formula, system, functional, remark, result
amorphous Ga-Zn-O with Ga:Zn = 2:1, "Zn atom (bonded to 5 O; to 4 O without the defect; 2.36 Å from the defect) at interstitial H (charge +1; as a hydroxyl; nearest metals Zn at 2.4 Å, Ga at 2.4 Å, Ga at 2.5 Å, Zn at 2.6 Å and Ga at 2.7 Å)", DFT-r2SCAN, such values missed their lab check; a learned potential made the glass, C_Q(⁶⁷Zn) -14.5 MHz; quadrupole asymmetry parameter η 0.58
amorphous Ga-Zn oxide (Ga:Zn = 1:2), "Zn atom (neighbours O at 1.89, 1.92, 2.01 and 2.04 Å; nearest metal Zn at 3.01 Å; 2.33 Å from the defect) at interstitial H (charge +1; as a hydroxyl; nearest metals Zn at 2.3 Å, Zn at 2.4 Å, Ga at 2.5 Å, Zn at 2.5 Å and Zn at 2.5 Å)", LAK on r2SCAN geometries, such values missed their lab check; a learned potential made the glass, C_Q(⁶⁷Zn) -20.7 MHz; quadrupole asymmetry parameter η 0.57
amorphous In-Zn-O with In:Zn = 1:5, "Zn atom (bonded to 4 O; to 5 O without the defect; 2.50 Å from the defect) at an O vacancy (charge 0; the missing O was bonded to 4 Zn; nearest metals Zn at 1.6 Å, Zn at 1.7 Å, Zn at 1.8 Å, Zn at 2.5 Å and In at 3.0 Å)", HSE06 on r2SCAN geometries, such values missed their lab check; a learned potential made the glass; it may ionize in a larger cell, C_Q(⁶⁷Zn) -20.1 MHz
amorphous Ga-Zn-O with Ga:Zn = 1:5, "Zn atom (bonded to 4 O; 3.80 Å from the defect) at interstitial H (charge +1; as a hydroxyl; nearest metals Zn at 2.4 Å, Zn at 2.6 Å, Zn at 3.1 Å, Ga at 3.1 Å and Zn at 3.1 Å)", LAK on r2SCAN geometries, such values missed their lab check; a learned potential made the glass, C_Q(⁶⁷Zn) 16.7 MHz
amorphous Ga-Zn-O with Ga:Zn = 1:1, "Zn atom (bonded to 4 O at 1.91 to 2.09 Å), defect-free, melt-quenched sample 5", r2SCAN with semicore states, such values missed their lab check; a learned potential made the glass, C_Q(⁶⁷Zn) 24.0 MHz
amorphous In-Zn-O with In:Zn = 1:2, "Zn atom (bonded to 4 O; 2.46 Å from the defect) at interstitial H (charge +1; as a hydroxyl; nearest metals Zn at 2.4 Å, Zn at 2.4 Å, Zn at 2.5 Å, Zn at 2.6 Å and In at 2.6 Å)", DFT-r2SCAN, such values missed their lab check; a learned potential made the glass, C_Q(⁶⁷Zn) -21.3 MHz; quadrupole asymmetry parameter η 0.67
amorphous phase of In-Ga-Zn-O with 1:2:1 cation stoichiometry, "Zn atom (bonded to 4 O at 1.94 to 2.03 Å), defect-free, melt-quenched sample 5", LAK on r2SCAN geometries, such values missed their lab check; a learned potential made the glass, C_Q(⁶⁷Zn) 16.8 MHz
amorphous In-Zn oxide (In:Zn = 1:3), "Zn atom (bonded to 5 O; 2.69 Å from the defect) at interstitial H (charge -1; as H on metal; nearest metals Zn at 1.6 Å, In at 1.9 Å, Zn at 2.7 Å, Zn at 3.0 Å and Zn at 3.1 Å)", LAK on r2SCAN geometries, such values missed their lab check; a learned potential made the glass; usually not the lowest form at this charge, C_Q(⁶⁷Zn) -17.2 MHz
amorphous In-Ga-Zn oxide (In:Ga:Zn = 1:3:6), "Zn atom (bonded to 4 O; 3.63 Å from the defect) at an O vacancy holding one H (charge +1; as H on metal; the missing O was bonded to 4 Zn; nearest metals Zn at 1.8 Å, Zn at 2.1 Å, Zn at 2.7 Å, Zn at 2.8 Å and Ga at 3.5 Å)", DFT-r2SCAN, such values missed their lab check; a learned potential made the glass, C_Q(⁶⁷Zn) 27.8 MHz; quadrupole asymmetry parameter η 0.46
amorphous phase of In-Ga-Zn-O with 1:3:2 cation stoichiometry, "Zn atom (bonded to 4 O; 3.74 Å from the defect) at an O vacancy holding one H (charge -1; as H on metal; the missing O was bonded to 2 Ga and 1 Zn; nearest metals Ga at 1.5 Å, Ga at 1.7 Å, Zn at 2.3 Å, Ga at 3.2 Å and Ga at 3.3 Å)", HSE06 on r2SCAN geometries, "such values missed their lab check; a learned potential made the glass; metals trap two of the electrons, and in HSE06 such forms are almost never as stable as charge +1", C_Q(⁶⁷Zn) -33.7 MHz
amorphous phase of In-Ga-Zn-O with 2:1:3 cation stoichiometry, "Zn atom (bonded to 4 O; 3.91 Å from the defect) at interstitial H (charge -1; as H on metal; nearest metals Zn at 1.6 Å, In at 1.9 Å, Zn at 2.4 Å, Zn at 2.5 Å and Ga at 2.9 Å)", HSE06 on r2SCAN geometries, such values missed their lab check; a learned potential made the glass; usually not the lowest form at this charge, C_Q(⁶⁷Zn) -14.0 MHz